DFT results

* MgGa2(0001) in P6_3/mmc, 6.8 Å thin film: mBEEF (remark: doubtful: the cells may differ in a second way, such as a distortion that only some of them made, so their differences needn't come from the stated change) work function 3.94 eV
* Rh3Cu in R-3m: BEEF-vdW (remark: doubtful: it includes the strain energy of another functional's geometry) formation energy 0.05 eV/atom
* CaCu3S3 in R-3: r2SCAN+SOC density of states within about 0.4 eV of the Fermi level 0.636 states/eV per atom
* Nb8Ge in Fmmm, (100) surface, 9.2 Å film: r2SCAN+rVV10 work function 4.44 eV
* Ti2V2C3(0 0 1) in C2/m, 4.9 Å thin film: hybrid DFT (HSE06) (remark: doubtful: a missing or small moment may come from starting with too little spin, or none) density of states within about 0.2 eV of the Fermi level 0.456 states/eV per atom
* SrMg2Pt(11-20) in R3m, 6.9 Å thin film: r2SCAN+SOC density of states within about 0.2 eV of the Fermi level 0.490 states/eV per atom
* double perovskite Ca2FeReO6(0 1 0), 5.5 Å thin film: DFT (r2SCAN) largest spin moment on one atom 3.434 μB
* InAl4PAs4 in Cm, substitutional silicon on the phosphorus site (Si(P)), substitution level 1/5: DFT (r2SCAN) substitution energy 2.52 eV
* Hf3Ta3Ir10 in P2/m: DFT (r2SCAN) formation energy -0.79 eV/atom
* Ga2AlAsS3 in Cm: DFT (LDA) (remark: doubtful: it includes the strain energy of another functional's geometry) formation energy -0.70 eV/atom
* SrMgLaIn(1 1 0) in P4mm, 8.4 Å thin film: hybrid DFT (HSE06) computed band gap 0.00 eV
* cubic La2O3 in Ia-3, Pb substituting for La (site 1 of 2), 1 in 16: hybrid DFT (HSE06) computed widest gap near the Fermi level 2.742 eV, computed gap between filled and empty levels 1.005 eV, net spin moment of the cell 1 μB, largest spin moment on one atom 0.257 μB [observed: La2O3 (C-form, Ia-3): optical gap = 5.6 eV (film, onset of strong absorption, UV absorption edge)]
* WMo2S5Te, neutral missing sulfur atom (v(S)) (site 5 of 5) in a sheet, vs. pure elements, 27 atoms/cell: DFT (r2SCAN) formation energy 3.01 eV
* SrLaAg10 in Pmmm, Pd substituting for Ag (site 2 of 5), 1 in 20: hybrid DFT (HSE06) substitution energy -0.65 eV
* Na3Tl2Br5 in C2/m: rev-vdW-DF2 hole mass (harmonic mean over directions) 1.023 m_e
* Pt7Cu2 in P-31m, neutral interstitial boron atom (B(i)), Pt-rich environment, 27 atoms per supercell: r2SCAN+SOC (remark: doubtful: it includes the strain energy of another functional's geometry) formation energy 0.07 eV